Simulation summary

Calculations on the a-AlYO3/Si interface with dielectric-dependent PBE0 (remark: a learned potential made the glass; this method failed its lab check) yield a computed band-gap energy of the gate insulator of 6.418 eV.